At the EAM (force field) level, dhcp cobalt metal in P6₃/mmc shows a lowest zone-center optical phonon frequency (negative if imaginary) of 91.33 cm-1.

At the MACE-MPA-0 (machine-learned potential) level, In4Ga3P2As5 in R3m shows a lowest zone-center optical phonon frequency (negative if imaginary) of 26.61 cm-1.

According to MACE-MPA-0 (machine-learned potential), TaZrC in P3m1 has a lowest zone-center optical phonon frequency (negative if imaginary) of 106.9 cm-1.

According to r2SCAN meta-GGA, YbMg2Sb2 in P-3m1 (+1.5% biaxial strain in the (0001) plane) has a lowest zone-center optical phonon frequency (negative if imaginary) of 79.40 cm-1.